Calculated properties

formula; functional; remark; substitutional Cu energy relative to the most stable Cu site there [eV]; energy of the Cu–vacancy pair on the Ru lattice sites above the Cu ground-state configuration there [eV]
grain-boundary diffusion of Cu along the (10-11)[1-210] symmetric tilt boundary of hcp Ru; RPBE; the same calculation in r2SCAN missed its lab check; 0.00; 1.86